Q: What does r2SCAN+rVV10 give for the band of the rock of CH3 bonded to Si (the highest in wavenumber of 3 such; 3 modes per cell) at the reacting site after the step Si-H* + SiMe3(NMe2) → Si-SiMe3* + HNMe2 on H/Si(110) at 1 ML coverage (one H atop each surface Si) (1.3 nm² cell) (remark: the product may have lower forms)?
A: The harmonic wavenumber of the lowest mode in the band is 847 1/cm and the harmonic vibrational frequency of the band's highest mode is 852 1/cm.

Q: What does r2SCAN+rVV10 give for the band of the rock of CH3 bonded to N (mixed with the rock of CH3 bonded to C; rock of CH2 bonded to C and N; the lower in wavenumber of 2 such; 7 modes per cell) at the reacting site after the step Hf(NEtMe)4 → Hf(NEtMe)3* + NEtMe* on bare α-quartz SiO2(0001), closed by siloxane bridges (1.4 nm² cell) (remark: such values missed their lab check in r2SCAN+rVV10; the product may have lower forms)?
A: The harmonic wavenumber of the lowest mode in the band is 1097 1/cm and the harmonic vibrational frequency of the band's highest mode is 1133 1/cm.

Q: What does r2SCAN+rVV10 give for the band of the scissor of NH2 bonded to Si (3 modes per cell) at the reacting site after the step N-H* + SiMe3(NMe2) → N-SiMe2(NMe2)* + CH4 on β-Si₃N₄(0001) with NH₂ and NH coverages of 6.0 and 6.0 nm⁻² (1.5 nm² cell) (remark: such values missed their lab check in r2SCAN+rVV10; the product may have lower forms)?
A: The harmonic wavenumber of the lowest mode in the band is 1525 1/cm and the harmonic vibrational frequency of the band's highest mode is 1536 1/cm.